Calculated properties

B2GP-PLYP-D3(BJ)//ωB97X-D3(BJ) gives the gas-phase dissociative electron attachment e⁻ + Te(iPr)F → TeF + iPr⁻ (remark: not checked against measurements) a thermochemical threshold energy at 0 K of 2.49 eV.
r2SCAN-D4//ωB97X-D3(BJ) gives the gas-phase ion-pair formation e⁻ + GeH2(CO) → GeH(CO)⁺ + H⁻ + e⁻ (remark: not checked against measurements) a thermochemical threshold energy at 0 K of 10.07 eV.
PBE0-D3(BJ)//ωB97X-D3(BJ) gives the gas-phase ion-pair formation e⁻ + TiCl3I → TiCl2I⁺ + Cl⁻ + e⁻ (remark: not checked against measurements) a thermochemical threshold energy at 0 K of 9.00 eV.
PBE0-D3(BJ)//ωB97X-D3(BJ) predicts that e + SF$_{4}$ → F + SF$_{3}$+ + 2e (dissociative ionization, gas phase) (remark: not checked against measurements) has a thermochemical threshold energy at 0 K of 12.33 eV.
ωB97M-V//ωB97X-D3(BJ) gives the gas-phase dissociative ionization e⁻ + TaF → Ta⁺ + F + 2 e⁻ (remark: not checked against measurements; an atom's spin-orbit lowering may be too small) a thermochemical threshold energy at 0 K of 13.62 eV.
PBE0-D3(BJ)//ωB97X-D3(BJ) gives the electron-induced heterolytic cleavage SiCl$_{3}$(NCO) → SiCl$_{2}$(NCO)⁺ + Cl⁻ in the gas phase (remark: not checked against measurements) a thermochemical threshold energy at 0 K of 8.84 eV.
B2GP-PLYP-D3(BJ)//ωB97X-D3(BJ) gives the gas-phase dissociative electron attachment e⁻ + FeO(OH) → FeO + OH⁻ (remark: not checked against measurements; a ground state's spin is unsure) a thermochemical threshold energy at 0 K of 2.68 eV.
ωB97M-V//ωB97X-D3(BJ) predicts that the gas-phase dissociative electron attachment e⁻ + AlMe2(OH2) → AlMe(OH2) + CH3⁻ (remark: not checked against measurements) has a thermochemical threshold energy at 0 K of 1.93 eV.
r2SCAN-D4//ωB97X-D3(BJ) predicts that the gas-phase dissociative ionization e⁻ + GaHMe → GaH⁺ + CH3 + 2 e⁻ (remark: not checked against measurements) has a thermochemical threshold energy at 0 K of 9.85 eV.
CCSD(T)//ωB97X-D3(BJ) gives the gas-phase dissociative electron attachment e⁻ + MoCl4 → MoCl3⁻ + Cl (remark: not checked against measurements) a thermochemical threshold energy at 0 K of 0.85 eV.
ωB97M-V//ωB97X-D3(BJ) predicts that e + ZrCl$_{4}$(AsH$_{3}$) → Cl + ZrCl$_{3}$(AsH$_{3}$)+ + 2e (dissociative ionization, gas phase) (remark: not checked against measurements) has a thermochemical threshold energy at 0 K of 11.20 eV.
CCSD(T)//ωB97X-D3(BJ) gives dissociative electron attachment to gas-phase CHF$_{2}$CH$_{2}$ yielding F⁻ and C$_{2}$H$_{3}$F (parent molecule: 2,2-difluoroethyl radical) (remark: not checked against measurements) a thermochemical threshold energy at 0 K of -1.12 eV.
PBE0-D3(BJ)//ωB97X-D3(BJ) predicts that the gas-phase dissociative electron attachment e⁻ + MoCp → Mo + Cp⁻ (remark: not checked against measurements) has a thermochemical threshold energy at 0 K of 0.47 eV.
B2GP-PLYP-D3(BJ)//ωB97X-D3(BJ) gives the gas-phase dissociative electron attachment e⁻ + TaCl3(OiPr) → TaCl2(OiPr) + Cl⁻ (remark: not checked against measurements) a thermochemical threshold energy at 0 K of 0.83 eV.
PBE0-D3(BJ)//ωB97X-D3(BJ) gives e + RuO$_{3}$ → O + RuO$_{2}$+ + 2e (dissociative ionization, gas phase) (remark: not checked against measurements) a thermochemical threshold energy at 0 K of 14.06 eV.
PBE0-D3(BJ)//ωB97X-D3(BJ) gives dissociative electron attachment to gas-phase SiH$_{2}$ClBr yielding Br⁻ and SiH$_{2}$Cl (remark: not checked against measurements) a thermochemical threshold energy at 0 K of 0.65 eV.
PBE0-D3(BJ)//ωB97X-D3(BJ) predicts that dissociative electron attachment to gas-phase ZnH(NiPr$_{2}$) yielding H⁻ and Zn(NiPr$_{2}$) (remark: not checked against measurements) has a thermochemical threshold energy at 0 K of 2.79 eV.
CCSD(T)//ωB97X-D3(BJ) predicts that the gas-phase electron-impact dissociative ionization e + SiF$_{2}$(NH$_{2}$) → SiF$_{2}$⁺ + NH$_{2}$ + 2e (remark: not checked against measurements) has a thermochemical threshold energy at 0 K of 13.29 eV.
PBE0-D3(BJ)//ωB97X-D3(BJ) predicts that the gas-phase dissociative electron attachment e⁻ + Hf(NMe2)2(OH) → Hf(NMe2)(OH)⁻ + NMe2 (remark: not checked against measurements) has a thermochemical threshold energy at 0 K of 3.53 eV.
B2GP-PLYP-D3(BJ)//ωB97X-D3(BJ) gives the electron-impact fragmentation of MgBr(OH) gas into the positive ion MgBr⁺ and the negative ion OH⁻ (remark: not checked against measurements) a thermochemical threshold energy at 0 K of 10.47 eV.
r2SCAN-D4//ωB97X-D3(BJ) gives the reaction Mo(C2H4)(CO)3(g) + e⁻ → Mo(CO)3⁻(g) + C2H4(g) (remark: not checked against measurements) a thermochemical threshold energy at 0 K of -0.01 eV.
PBE0-D3(BJ)//ωB97X-D3(BJ) predicts that the Mn(CO)5 + I⁻ channel of DEA to gaseous MnI(CO)5 (remark: not checked against measurements) has a thermochemical threshold energy at 0 K of -0.72 eV.
PBE0-D3(BJ)//ωB97X-D3(BJ) predicts that the gas-phase dissociative ionization e⁻ + HfCpH3 → HfCpH2 + H⁺ + 2 e⁻ (remark: not checked against measurements) has a thermochemical threshold energy at 0 K of 16.86 eV.
ωB97M-V//ωB97X-D3(BJ) predicts that the dissociative (e,2e) reaction of gas-phase BCl leading to Cl⁺ and atomic B (remark: not checked against measurements) has a thermochemical threshold energy at 0 K of 18.33 eV.